Calculated properties

r2SCAN-D4//ωB97X-D3(BJ) run on gaseous SbPhCl2, name: dichloro(phenyl)antimony (remark: not checked against measurements) finished: vertical ionisation energy (VIE) = 9.05 eV, IE_ad = 8.72 eV, EA_v = 0.58 eV, adiabatic electron affinity EA_ad = 1.81 eV, vertical detachment energy of the anion = 3.22 eV
harmonic transition-state theory on r2SCAN+rVV10//rev-vdW-DF2 run on reaction Ru(PhEt)(chd)* → Ru(cyclo[C(CHCH3)CHCHCHCHCH])(chd)* + H* on Ru(0001) precovered with 7.5 NH per nm², 1.59 nm² cell, PhEt: ethylbenzene, chd: 1,3-cyclohexadiene (remark: the same calculation in rev-vdW-DF2 missed its lab check on clean surfaces' barriers; any barrier to entering the layer is left out; may be too fast, as any rise to the separated fragments isn't counted) finished: base-10 logarithm of the reaction probability per incident gas molecule at 300 °C, if not blocked by the layer = 0.0
r2SCAN+rVV10//rev-vdW-DF2 run on surface step MoO(OH)* + H* → MoO* + H₂O* on the (111) face of molybdenum (remark: the same calculation in rev-vdW-DF2 missed its lab check; the saddle is only one stage's, and another may be higher; DFT didn't follow the whole path) finished: activation energy relative to the separately adsorbed reactants = 2.14 eV
r2SCAN meta-GGA run on low-density non-crystalline InGaZnO₄ (mass density 5.24 g/cm³), In atom (neighbours O at 2.05, 2.08, 2.14, 2.15 and 2.18 Å; nearest metal Zn at 3.03 Å; 5.15 Å from the defect) at an O vacancy holding one H (charge 0; as H on metal; the missing O was bonded to 1 Ga and 2 Zn; nearest metals Ga at 1.7 Å, Zn at 1.8 Å, Zn at 1.8 Å, In at 3.1 Å and Zn at 3.5 Å) (remark: a learned potential made the glass; it may ionize in a larger cell; this form is never the stable one in HSE06) finished: local s spin magnetization inside the PAW sphere = 0.004 electrons, p-electron spin moment of the atom within its PAW sphere = 0.002 electrons, l = 2 spin population in the atom's PAW augmentation sphere = 0.001 electrons
transition-state theory on r2SCAN+rVV10 run on amorphous Si₃N₄ with 4.3×10¹⁴ cm⁻² NH₂ and 4.3×10¹⁴ cm⁻² NH, bis(ethylcyclopentadienyl)ruthenium adsorbed on a full inhibitor layer of butylamine (bound by BuNH2 → C4H11N*; 1.7 per nm²), simulation cell cross-section 1.16 nm² (remark: not checked against measurements; one patch of a glass that a learned potential made; the reference layer relaxed to a lower form; the slab has a lower form; with estimated vibrations) finished: Arrhenius activation energy of molecular desorption at 250 °C = 1.00 eV, log10 of the pre-exponential for desorption of the adsorbed molecule without reaction, in s⁻¹, at 250 °C = 18.2, log10 of the rate constant for non-dissociative desorption in s⁻¹ at 150 °C = 6.3, log10 of the rate constant for non-dissociative desorption in s⁻¹ at 250 °C = 8.6, log10 of the rate constant for non-dissociative desorption in s⁻¹ at 350 °C = 10.2
r2SCAN+rVV10 run on slab model of the orthorhombic Pca21 HfO₂ (011) surface (free-standing, 8 cation layers), 1 adsorbed H₂O per face in a 37 Å² cell, negative face given 1 H⁺ taken from the positive face, polar direction c (remark: not checked against measurements) finished: interlayer spacing between cation layers 1 and 2 (numbered from the positively polarized surface) = 1.382 angstrom, interlayer spacing between cation layers 2 and 3 (numbered from the positively polarized surface) = 1.969 angstrom, interlayer spacing between cation layers 3 and 4 (numbered from the positively polarized surface) = 1.722 angstrom, interlayer spacing between cation layers 4 and 5 (numbered from the positively polarized surface) = 1.816 angstrom, interlayer spacing between cation layers 5 and 6 (numbered from the positively polarized surface) = 1.744 angstrom, interlayer spacing between cation layers 6 and 7 (numbered from the positively polarized surface) = 1.843 angstrom
r2SCAN meta-GGA run on hydrogen interstitial near the interface between monoclinic HfO₂(001) and amorphous SiO₂, 3.2 Å into the amorphous SiO2 from interface 2, bonded to 1 O at charge +1, bonded to 1 Si at charge -1, Fermi level at the VBM of monoclinic HfO2, against H2 molecules (remark: one site in one model; not checked against measurements) finished: formation energy of the 0 charge state = 2.26 eV
ωB97M-V//ωB97X-D3(BJ) run on gas-phase dissociation SiMe2(SiMe3) → SiMe(SiMe3) + CH3 (remark: not checked against measurements) finished: ΔE_diss(0 K) = 2.84 eV